Computed values

Task: estimate the r²SCAN ΔSCF on r²SCAN+rVV10 geometries result for a surface Ru atom (bonded to O and 9 Ru, and to Cl of the adsorbate; 1.1 Å below the adsorbate-free surface's top heavy atom; one of 2 alike) beside intact adsorbed NbCl5 on Ru(0001), with a quarter layer of O in hcp hollows (2×2) (coverage 0.99 per nm²) (remark: its lab check passed, but had no case like this).
Answer: core-level Ru 3d5/2 binding energy (from the Fermi level, calibrated to one measured line) 280.14 eV, core-level Ru 3d5/2 binding-energy shift (relative to the substrate's own line) 0.14 eV, initial-state part of the Ru 3d5/2 shift (relative to the substrate's own line) 0.20 eV and final-state (screening) part of the Ru 3d5/2 shift (relative to the substrate's own line) -0.06 eV